Formula & Space group & Case & experimental value & Theory & Result \\
\hline
RbTcN2 & I-42d, No. 122 & - & - & r2SCAN+rVV10 & spin polarisation of the current along its most favourable direction 0.0 %; largest altermagnetic splitting between spin-up and spin-down bands 0.00 eV; mean altermagnetic spin-splitting energy ⟨ΔE⟩ 0.000 eV \\
PdTe6Cl2 & P21/c, No. 14 & - & - & r2SCAN+rVV10 & theoretical minimum vertical gap between the valence and conduction bands 1.01 eV \\
RbAu (rubidium auride) & Pm-3m, No. 221 & - & - & r2SCAN & energy above the lowest-energy combination of other phases 24 meV/atom \\
NaLi2MoF6 & R3, No. 146 & gap: HSE06, wavelength: 589, thickness: 500 & - & r2SCAN+U with independent particles and HSE06's gap, at long wavelengths & long-wavelength refractive index (IPA) 1.49; Δn(ω→0) in the IPA 0.004 \\
Li2MgSnSe4 & Pc & - & Li2MgSnSe4 (orthorhombic): density 3.867 g/cm³ (calculated from X-ray cell) & r2SCAN+rVV10 & density 3.85 g/cm3; energy above the lowest-energy combination of other phases -10 meV/atom; E_coh per atom 3.51 eV atom⁻¹ \\
KNa2TlBr4 & Imma, No. 74 & - & - & r2SCAN+rVV10 & ΔHf -1.59 eV atom⁻¹ \\
CoThTe3 & Cmcm & - & - & r2SCAN & density 8.66 g/cm3; energy above the lowest-energy combination of other phases 95 meV/atom; E_coh per atom 4.33 eV atom⁻¹; DOS at the Fermi level 0.26 per eV per atom \\
KNa2FeF6 & Fm-3m, No. 225 & - & - & r2SCAN+U & ΔHf -2.71 eV atom⁻¹ \\
LuZrTaO6 & Pmn21, No. 31 & - & - & r2SCAN & magnetic moment per atom 0.00 μ_B/atom \\
LuRu3B2 & P6/mmm, No. 191 & - & - & r2SCAN & modulus of elasticity in shear 113.8 GPa; modulus of elasticity 295 GPa \\
CeIn & Pm-3m & - & - & r2SCAN & density 7.21 g/cm3; energy above the lowest-energy combination of other phases -29 meV/atom; E_coh per atom 3.73 eV atom⁻¹; DOS at the Fermi level 0.47 per eV per atom \\
Li2Fe5O8 & P1, No. 1 & - & - & r2SCAN+U & density 3.78 g/cm3; energy above the lowest-energy combination of other phases 82 meV/atom \\
Th3P4-type U3As4 & - & - & - & PBE & density 10.97 g/cm3; energy above the lowest-energy combination of other phases -64 meV/atom; E_coh per atom 5.15 eV atom⁻¹; DOS at the Fermi level 1.30 per eV per atom \\
Lu2Sc2Ni2C5 & Pmm2, No. 25 & - & - & r2SCAN & cell volume per atom 12.5 Å^3/atom \\
V2CoH6 & Immm, No. 71 & - & - & r2SCAN & ΔHf -0.14 eV atom⁻¹ \\
MnZn2As2 & P-4m2, No. 115 & - & - & r2SCAN linear response & magnon band width W_mag (linear-response method) 47 meV; Curie-Weiss temperature from linear response -495 K; linear-response magnon speed 20.8 km s⁻¹ \\
Tl4SnTe3 & R-3m, No. 166 & - & - & r2SCAN+rVV10 & theoretical energy gap 0.00 eV \\
K4V2O7 (potassium pyrovanadate) & C2/m, No. 12 & no spin & - & r2SCAN+U & density 2.72 g/cm3 \\
NiVF8 & P-1 & - & - & r2SCAN+U & cell volume per atom 13.8 Å^3/atom \\
LiBC (lithium borocarbide) & P-6m2, No. 187 & - & - & LDA & ΔHf -0.42 eV atom⁻¹ \\
NaFe2F6 & P2 & - & - & r2SCAN+U & theoretical minimum vertical gap between the valence and conduction bands 0.74 eV \\
ScPt2Si2 & P4/nmm & - & - & r2SCAN & incompressibility 175 GPa \\
MgSeO3 & Pnma & - & - & PBE & cell volume per atom 11.8 Å^3/atom \\
Au3NbTe4 & P-43m & - & - & an optimally tuned hybrid (PBE-based) & tuned short-range Hartree–Fock exchange fraction 21.7 %; mean-square spread of the Wannier orbital chosen for optimal tuning 3.41 Å² \\
AgGaSnSe4 & I-4, No. 82 & - & AgGaSnSe4 (tetragonal): density 5.419 g/cm³ (calculated from X-ray cell) & HSEsol & theoretical minimum vertical gap between the valence and conduction bands 1.82 eV; density 5.50 g/cm3; energy above the lowest-energy combination of other phases 5 meV/atom \\
Sn2P2S6 & Cc & - & - & r2SCAN+rVV10 & ΔHf -0.41 eV atom⁻¹ \\
CsC8P & C2/m & - & - & r2SCAN+rVV10 & magnetic moment per atom 0.00 μ_B/atom \\
Nb2IrB2 & Cmmm, No. 65 & no spin & - & PBE & density 10.99 g/cm3; E_coh per atom 7.46 eV atom⁻¹; DOS at the Fermi level 0.47 per eV per atom \\
Li3HoO3 & R-3c, No. 167 & - & - & r2SCAN & cell volume per atom 10.2 Å^3/atom \\
LuZn3GaO6 & R3m, No. 160 & - & - & HSE06 & cell volume per atom 12.1 Å^3/atom \\
Na2Pb(CO3)2 & R-3, No. 148 & - & - & HSE06 & theoretical energy gap 4.72 eV \\
BaRu2B2 & Fddd, No. 70 & - & - & r2SCAN & ΔHf -0.25 eV atom⁻¹ \\